Computed values

Within G0W0@r²SCAN + r²SCAN relaxation energies, rhenium incorporated on the aluminum sublattice (Re_Al) in monoclinic Al7InN8 [Cm, #8] (an ordered alloy, on the 4b site with 4 N neighbours at a mean 1.90 Å) (remark: spin-orbit coupling matters here, and is left out; less sure for a partly filled d or f shell; a charge may not be stable; an unsure finite-size correction; the host's gap may be too narrow; not converged with the cell's size; not checked against measurements) is found to have a (3+/4+) level relative to the valence band maximum of 0.26 eV.
A C atom (in C6H6N; bonded to H and 2 C; one of 5 alike) of the adsorbed product of the step OH* + aniline → NHPh* + H2O on hydroxylated hexagonal La2O3(0001), with 10.0 OH per nm² (coverage 0.83 per nm²) was studied in HSE06 ΔSCF on r²SCAN+rVV10 geometries (remark: its lab check passed, but had no case like this; one of several forms of this termination; the surface is metastable, as it has a lower form; the product may have lower forms; a little less sure, as it converged slowly), where its binding energy Eb of the carbon 1s level with respect to the vacuum level of the surface without adsorbates (calibrated to one measured line) equals 287.99 eV.
Within LDA on r²SCAN+rVV10 geometries, (001)-oriented polar orthorhombic ZrO2 (space group Pca2_1) between short-circuited (110)-oriented tungsten electrodes (8 cation planes thick, bcc W strained to fit the film, abrupt single-domain model, polarization counted from cubic fluorite, with 1/2 O removed for each outermost cation at its top interface) (remark: not checked against measurements; such voltages were far off in lab checks, mostly with the wrong sign) is found to have a built-in bias from the top-minus-bottom electron barrier difference at zero electric displacement of -0.31 V.
A Cl atom (bonded to Si, and to Ta of the surface; one of 3 alike) of intact adsorbed SiCl4 on structurally distorted (100)-oriented cubic TaN with a bare surface (coverage 0.65 per nm²) was studied in RPBE ΔSCF on r²SCAN+rVV10 geometries (remark: not checked against measurements; the thin slab distorts; the surface is metastable, as it has a lower form; partly dissociated, with a bond stretched by over 18%; the slab is probably too thin, so it may be 0.4 eV off; at best metastable, as a reacted form is lower), where its ΔBE(Cl 2p3/2) vs. Cl bonded to Si in SiCl4(g) (adsorbate-free surface work function Φ added) equals -4.13 eV.
Ni on In's site at the In core of the Lomer edge dislocation in cubic InP [F-43m, #216] (Burgers vector 1/2⟨110⟩, line along ⟨110⟩, glide plane (001), core structure: 5/7 ring, one defect per 16.7 Å of line) was studied in r2SCAN meta-GGA (remark: this method missed its lab check in Si; may be much too strong, as the cell's other dislocations add to the shear; includes the potential of a charged line, which depends on the cell; the crystal between the cell's cores is strongly sheared), where its defect–dislocation interaction energy, attraction counted as positive, Fermi energy 0.37 eV above the valence band edge equals 0.88 eV and its defect–dislocation interaction energy, attraction counted as positive, Fermi energy 0.61 eV above the valence band edge equals 0.46 eV.
Within HSE06 on r²SCAN geometries, a Ga atom (bonded to 4 O at 1.82 to 1.87 Å) (the lower in coupling of 2 such) in amorphous multicomponent oxide with In, Ga and Zn cations in a mole ratio of 1:3:6 (defect-free, quenched sample 8) (remark: such values missed their lab check; a learned potential made the glass) is found to have a ⁷¹Ga C_Q of 10.6 MHz.
Within RPBE, a Si dangling bond (backed by two Si and one O) near the interface of HfSiO4 on Si(001) (0.6 Å into the Si from interface 2, the lower (001) face of Si against HfSiO4, total charge 0, reaction: Si-H + HF → Si-F + H2) (remark: one path at one site in one model; an end point may not be fully relaxed; more than one step, with one saddle converged; HSE06 and r2SCAN have different tops; not checked against measurements) is found to have an energy at the top of the reaction barrier, taking the isolated uncharged passivated site plus HF in vacuum as zero of 1.56 eV.
the Si atom adsorbed on the Si-terminated C49-ZrSi2(130) surface (ideal cut, lowest-energy termination) was studied in RPBE + transition-state theory with r²SCAN vibrations (remark: the same calculation in r2SCAN missed its lab check on pure metals' adatoms; a lower path may exist; this ideal face wouldn't be stable in equilibrium), where its log10 D_defect (cm²/s) at 300 °C, ⊥ [001] equals -10.5.
Within harmonic transition-state theory on r²SCAN+rVV10//rev-vdW-DF2, the reaction Al(C2H5)2* + ZrCpCl3* → Al(C2H5)2Cl* + ZrCpCl2* on Al-terminated D023-ZrAl3(110) (remark: the same calculation in rev-vdW-DF2 missed its lab check on barriers; a reactant or product has no intact minimum; further bonds break past the saddle) is found to have a log10(k_rev/s⁻¹) at 300 °C, per site at unit coverages of 4.6.
A Zr atom (in a molecule with no bond to the surface; bonded to 4 N) of intact adsorbed Zr(NEtMe)4 on (101) surface of α-cristobalite SiO2 bearing 2.4 trimethylsiloxy and 2.4 OH groups per square nanometer (coverage 0.61 per nm²) was studied in r²SCAN on r²SCAN+rVV10 geometries (remark: one of several forms of this termination), where its Bader effective charge of zirconium in the ground state equals 2.33 e, its net Bader charge of the core-ionized zirconium atom, core-hole charge included equals 2.23 e and its increase in the adsorbate's Bader electron population with the core hole (an overestimate of the charge transfer) equals 0.06.
Within G0W0@ωB97X-D3(BJ)//ωB97X-D3(BJ), gaseous Se(iPr) (name: isopropylselenium) (remark: not checked against measurements) is found to have a binding energy of the occupied level numbered 1 from the HOMO, degenerate sets counted once of 8.5 eV, a binding energy of the occupied level numbered 2 from the HOMO, degenerate sets counted once of 9.0 eV, a binding energy of the occupied level numbered 3 from the HOMO, degenerate sets counted once of 10.0 eV, a binding energy of the occupied level numbered 4 from the HOMO, degenerate sets counted once of 11.0 eV, a binding energy of the occupied level numbered 5 from the HOMO, degenerate sets counted once of 11.3 eV and a binding energy of the occupied level numbered 6 from the HOMO, degenerate sets counted once of 12.8 eV.
A Ga atom (bonded to 4 O at 1.83 to 1.89 Å) in amorphous In-Ga-O with In:Ga = 1:2 (defect-free, quenched sample 4) was studied in r2SCAN meta-GGA (remark: such values missed their lab check; a learned potential made the glass), where its ⁷¹Ga C_Q equals -18.7 MHz and its η (EFG) equals 0.84.
Within DD-PBE0 on HSE06 geometries, Hf on Si's site next to P on Si's site in β-Si3N4 [P63/m] (charge 0, spin 1/2, about C1 symmetry, nucleus: Si with 4 N at 1.66 to 1.74 Å, 3.05 Å from the atom with the most spin) (remark: this charge is never the stable one) is found to have a Voronoi spin population of the atom of 0.010 electrons.
an added hydrogen atom in amorphous Ta50C25N25 (in one cell, at the highest saddle of the easiest endless path, with nearby atoms Ta 1.80, Ta 1.84, C 1.85, Ta 2.19, Ta 2.25 Å away) was studied in r2SCAN meta-GGA (remark: a learned potential made the glass), where its q_Bader(H) equals -0.48 e, its approximate partial volume of H equals 1.9 Å3 and its largest shift in a host atom's position (one carbon atom) equals 0.16 Å.
Within r²SCAN+rVV10, a single Au adatom on 1.5% biaxially tensile-strained Ta(110) is found to have a shortest distance to an Ta atom at the most stable adsorption site of 2.67 Å, a zad − z_top(clean) at the lowest-energy site of 1.99 Å, a Bader charge at the lowest-energy site of -0.75 e and an adatom spin moment magnitude (Hirshfeld) at the preferred adsorption site of 0.00 μB.
Within harmonic transition-state theory on rev-vdW-DF2, the decomposition of *(CH3)2NNH2 to *N(CH3)2 and *NH2 on CO-modified Ir(111) (CO coverage 7.8 nm⁻²) (1.03 nm² cell) (remark: this method missed its lab check on clean surfaces' barriers; the layer rearranges into a higher form than its reference, and a lower one may exist; may be too fast, as any rise to the separated fragments isn't counted) is found to have a 200 °C forward rate constant, log10(k/s⁻¹) of 7.2, a 300 °C forward rate constant, log10(k/s⁻¹) of 8.4 and a 400 °C forward rate constant, log10(k/s⁻¹) of 9.3.
a single iridium atom substituted into the ruthenium lattice 2.3 Å beneath the (10-11) face was studied in rev-vdW-DF2 (remark: this method missed its lab check on pure metals), where its substitution energy of Ir for Ru relative to bulk Ir and bulk Ru equals -0.09 eV and its E_segr from a like site at 4.4 Å depth to this site (negative if exothermic) equals 0.13 eV.
Within RPBE ΔSCF on r²SCAN+rVV10 geometries, a surface Co atom (bonded to 9 Co, and to O and Cl of the adsorbate; 0.2 Å above the adsorbate-free surface's top heavy atom) beside intact adsorbed MoOCl4 on clean Co(0001) (coverage 1.19 per nm²) (remark: its lab check passed, but had no case like this; its calibration, in a metal, may not carry over; at best metastable, as a reacted form is lower; about the mean of a spin-split line) is found to have a Co 2p3/2 binding energy (referenced to the Fermi level, calibrated to one measured line) of 778.12 eV.
An O atom (bonded to 1 Ga and 2 Zn; 2.93 Å from the defect) at an O vacancy with one H 2.2 Å away (charge -1; as H on metal; the missing O was bonded to 1 Ga and 2 Zn; the metals nearest to the vacant site are In at 1.6 Å, In at 1.8 Å, Ga at 2.5 Å, Zn at 2.6 Å and Zn at 3.2 Å) in amorphous multicomponent oxide with In, Ga and Zn cations in a mole ratio of 2:1:3 was studied in LAK on r²SCAN geometries (remark: such values missed their lab check; a learned potential made the glass; the structure isn't a minimum in HSE06; metals trap two of the electrons, and in HSE06 such forms are almost never as stable as charge +1; includes a lasting rearrangement of the glass), where its ¹⁷O quadrupole coupling C_Q (eQV_zz/h) equals 3.78 MHz.
Within r²SCAN+rVV10, an unsupported (100) thin film of β-phase (C2/m) Ga2O3 with a thickness of 6 cation layers (indexed on a 12.2 × 3.0 × 5.8 Å cell, 2×1 cell, bare, doped with 1 Mg for Ga and 1 interstitial H per 35 Å² cell, dopants in the outermost cation layer) (remark: this method missed its lab check) is found to have a segregation energy relative to the film centre, negative if favourable of -0.455 eV per Mg.
the first saddle point for aqueous H2O2 cleaving the Al-O bond of AlCl2(H2O)-OAl(OH)2(H2O) (cluster model for Al2O3), with the O-O bond of H2O2 unbroken (3 further explicit waters, etchant at 1 mol/L, a path on which the metal first binds the new group; at this point: Al-O forms and H transfer) was studied in B3LYP-D4/C-PCM, where its Al–O distance to the leaving group equals 1.793 Å, its absolute value of the imaginary frequency equals 108 cm⁻¹, its interatomic distance r(Al-O) for the developing bond equals 2.587 Å and its angle between the incoming and leaving groups at the reaction center equals 80 deg.
Within ωB97M-V/SMD//B3LYP-D4 with 12 explicit outer waters plus a DLPNO-CCSD(T) correction found without them, the dissociation of aqueous [Ti(C2H4NO2)2(OH)2] into H⁺ and [TiO(C2H4NO2)2(OH)]⁻ (ligand, in any protonation state: glycinate) (remark: the same calculation in ωB97M-V/SMD missed its lab check; the method's mean absolute error on like measurements is 1.9 log units) is found to have a dissociation constant (pKa, 25 °C) of -0.6.
The band of the Si-H stretch of SiH3 bonded to Si (the lower in wavenumber of 2 such; 2 modes per cell) at the reacting site after the step SiH3CH3(g) → SiH3* + CH3* (at two bonded surface atoms (bare Si and bare Si)) on otherwise H-terminated Si(110) (1.3 nm² cell) was studied in DFT (PBEsol) (remark: not checked against measurements; the product may have lower forms; rough, from few k-points), where its IIR per cell (in-plane, x + y) equals 140 km/mol.
The reaction Te-O + NH3 → Te-NH2 + H-O of one molecule with one Te-O bond in TeO2 in the amorphous state (at one 1.84 Å bond picked for a low transition state, with the attacked Te bonded to 4 O, and the leaving O to 1 Te) was studied in r²SCAN+rVV10 (remark: a learned potential made the glass; the attacked bond doesn't fully break), where its zero-point energy (ZPE) contribution to the transition state energy, referenced to the isolated molecule and the empty glass equals 0.02 eV and its zero-point energy correction to the reaction energy (relative to the free gas and the empty glass) equals 0.12 eV.